First-principles data

- V₄Cr₂S₉ [C2/c, no. 15]: DFT-r2SCAN Fermi-level DOS projected onto Cr 3d orbitals (per eV per Cr atom) 0.15, Fermi-level DOS projected onto V 3d orbitals (per eV per V atom) 0.90, Fermi-level DOS projected onto S 3p orbitals (per eV per S atom) 0.21
- RhY₂La [Cmcm, no. 63]: DFT-r2SCAN Fermi-level DOS projected onto La 5d orbitals (per eV per La atom) 1.23, Fermi-level DOS projected onto La 4f orbitals (per eV per La atom) 0.14, Fermi-level DOS projected onto Y 4d orbitals (per eV per Y atom) 1.14, Fermi-level DOS projected onto Rh 4d orbitals (per eV per Rh atom) 0.25
- PdTe₂ [Cmce, no. 64]: r2SCAN+rVV10 Fermi-level DOS projected onto Pd 4d orbitals (per eV per Pd atom) 0.30, Fermi-level DOS projected onto Te 5s orbitals (per eV per Te atom) 0.029, Fermi-level DOS projected onto Te 5p orbitals (per eV per Te atom) 0.47
- ZnPt₉Sb₂ [P4/mmm, no. 123]: DFT-r2SCAN Fermi-level DOS projected onto Pt 5d orbitals (per eV per Pt atom) 0.46, Fermi-level DOS projected onto Zn 3d orbitals (per eV per Zn atom) 0.001, Fermi-level DOS projected onto Sb 5s orbitals (per eV per Sb atom) 0.007, Fermi-level DOS projected onto Sb 5p orbitals (per eV per Sb atom) 0.13
- Sc2Ti2Ge2N [I4/mmm]: DFT-r2SCAN Fermi-level DOS projected onto Sc 3d orbitals (per eV per Sc atom) 1.24, Fermi-level DOS projected onto Ti 3d orbitals (per eV per Ti atom) 1.01, Fermi-level DOS projected onto Ge 4s orbitals (per eV per Ge atom) 0.005, Fermi-level DOS projected onto Ge 4p orbitals (per eV per Ge atom) 0.18, Fermi-level DOS projected onto N 2p orbitals (per eV per N atom) 0.074
- CdLi₂Sb [Fm3̄m, no. 225]: DFT-r2SCAN Fermi-level DOS projected onto Cd 4d orbitals (per eV per Cd atom) 0.004, Fermi-level DOS projected onto Sb 5s orbitals (per eV per Sb atom) 0.032, Fermi-level DOS projected onto Sb 5p orbitals (per eV per Sb atom) 0.33
- ordered LaCu₂Ga₁.₅Al₀.₅ [P4̄m2, no. 115]: DFT-r2SCAN Fermi-level DOS projected onto La 5d orbitals (per eV per La atom) 1.03, Fermi-level DOS projected onto La 4f orbitals (per eV per La atom) 0.082, Fermi-level DOS projected onto Cu 3d orbitals (per eV per Cu atom) 0.15, Fermi-level DOS projected onto Ga 4s orbitals (per eV per Ga atom) 0.035, Fermi-level DOS projected onto Ga 4p orbitals (per eV per Ga atom) 0.63, Fermi-level DOS projected onto Al 3p orbitals (per eV per Al atom) 0.48
- PtZrLa [P4/nmm, no. 129]: DFT-r2SCAN Fermi-level DOS projected onto La 5d orbitals (per eV per La atom) 0.81, Fermi-level DOS projected onto La 4f orbitals (per eV per La atom) 0.091, Fermi-level DOS projected onto Zr 4d orbitals (per eV per Zr atom) 0.74, Fermi-level DOS projected onto Pt 5d orbitals (per eV per Pt atom) 0.13